First-principles data

Calculations on gaseous IrOBr3⁺ (doublet, cation of: tribromooxoiridium) with ωB97X-D3(BJ) yield a lowest Hirshfeld spin population among the bromine atoms of 0.02 and a highest Hirshfeld-partitioned spin population at a single Br center of 0.10. Calculations on a boron atom occupying a silicon lattice site adjacent to interstitial carbon in 4H-carborundum (4H polytype, charge 0, Cs symmetry, local vibrational mode: the 2nd highest of 5) with PBEsol at r2SCAN's lattice yield a harmonic vibrational wavenumber of 1064 cm-1. With rev-vdW-DF2, we obtain for IrCl on Si/Ir(111) at an Si precoverage of 16.5 atoms/nm² (supercell area of 1.03 nm²) (remark: the surface itself rearranges; the layer rearranges into a lower form than its reference; an adsorbed state may be short-lived; the layer is metastable) a d(Ir_ads–Si_surf), shortest of 2.27 Å, a shortest bond from adsorbate Ir to surface Ir of 3.06 Å and an Ir-Cl bond length of the adsorbed species of 2.25 Å. With r2SCAN ΔSCF on HSE06 geometries, we obtain for a Ga atom (bonded to 1 H at 1.83 Å and 4 N at 1.99 to 2.02 Å; bonded to the added H; 1.6 Å into the Al0.25Ga0.75N from the interface at the Ga face (0001) of GaN) at interstitial H (charge -1; 2.3 Å into the Al0.25Ga0.75N from the interface at the Ga face (0001) of GaN) in a stack of pseudomorphic Al0.25Ga0.75N on GaN(0001) (remark: atoms' shifts narrowly missed their lab check; one small model of the interface; the alloy is an ordered stand-in; includes this model's interface dipole) a Ga 2p binding energy shift referenced to the average in the interior of defect-free GaN of -0.60 eV. With ωB97M-V//ωB97X-D3(BJ), we obtain for the TaO + F⁻ channel of DEA to gaseous TaOF (remark: not checked against measurements; spin-contaminated) a thermochemical threshold at 0 K of 2.56 eV. With TASK on r2SCAN+rVV10 geometries, we obtain for a shorted capacitor of polar (Pca21) Hf0.5Zr0.5O2 (001) between Mo(110) electrodes (8 cation planes thick, ordered alloy, bcc Mo strained to fit the film, abrupt single-domain model, polarization counted from cubic fluorite, with 1/2 O removed and 1/2 F added for each outermost cation at its top interface, polarized away from the top interface) (remark: not checked against measurements) an electric field across the film thickness (negative when opposing the polarisation) of -0.6 MV/cm. Calculations on the reaction Sn-O + HF → Sn-F + H-O of one molecule with one Sn-O bond in SnO2 in non-crystalline form (one bond selected for low E_product, r = 1.97 Å, θ(Sn–O–Sn) = 142°, nearest neighbors of attacked Sn: 5 O, of leaving O: 2 Sn) with r2SCAN+rVV10 (remark: this method missed its lab check on reaction energies; a learned potential made the glass; other bonds change too; the search is unsure in glasses with a metal; the molecule splits at another bond first; the attacked bond doesn't fully break) yield a reaction free energy ΔG (T = 25 °C, p = 1 bar for each gas) of -1.31 eV, a reaction free energy ΔG (T = 400 °C, p = 1 bar for each gas) of -0.70 eV and a reaction free energy ΔG (T = 900 °C, p = 1 bar for each gas) of 0.09 eV. Calculations on randomly placed interstitial B atoms in Ta (Im-3m) (6.0 per 100 lattice sites) with GGA-PBEsol yield a typical nearest-neighbour B–B separation of 4.16 Å, a typical shortest B–Ta distance for each B atom of 2.10 Å and a typical nearest-neighbour Ta–Ta separation of 2.76 Å. With rev-vdW-DF2//r2SCAN+rVV10, we obtain for the reaction N-H* + Mo(NtBu)2(NMe2)2 → N-Mo(NtBu)2(NMe2)* + HNMe2 (Mo(NtBu)2(NMe2)2 = bis(tert-butylimido)bis(dimethylamido)molybdenum) at a full inhibitor layer of acetic acid (bound by AcOH + NH2* → C2H3O2* + NH3; 4.3 per nm²), less one molecule per cell, on a-Si3N4 surface bearing 4.3 NH2 groups and 4.3 NH groups per nm² (surface cell area 1.16 nm²) (remark: not checked against measurements; its edge-sharing tetrahedra may be unusually reactive; one patch of a glass that a learned potential made; the slab has a lower form) a ΔE_rxn (separated reactants → adsorbed products) of 0.64 eV. With BEEF-vdW + harmonic transition-state theory on rescaled rev-vdW-DF2 geometries and vibrations, we obtain for out-diffusion of nitrogen at the (10-10) face of ruthenium (N areal density 1.4 nm⁻², from the energetically preferred site 2.15–4.3 Å below the surface to that in the top 2.15 Å) a decadic logarithm of the 200 °C rate coefficient in s⁻¹ of 0.3, a decadic logarithm of the 300 °C rate coefficient in s⁻¹ of 2.5 and a decadic logarithm of the 400 °C rate coefficient in s⁻¹ of 4.1. Calculations on one added water molecule (whole or as two hydroxyls) in amorphous In-Ga-Zn oxide (In:Ga:Zn = 1:2:1) (at a site beside a void where it rests at charge 0 as two hydroxyls, with O bonded to Ga at 1.92 Å, Ga at 2.03 Å, and O bonded to Ga at 1.92 Å, Ga at 2.03 Å) with HSE06 (relaxed in HSE06) (remark: a learned potential made the glass; not checked against measurements, and a related check on crystals missed; one site in one model; includes a lasting rearrangement of the glass) yield an energy of the hydroxyl pair with respect to the undissociated molecule of -0.46 eV. With RPBE on r2SCAN+rVV10 geometries, we obtain for one Na atom on a defect-free, freestanding hexagonal SiO2 bilayer (remark: not checked against measurements) a trans-sheet penetration energy barrier measured from the as-landed position of 0.84 eV.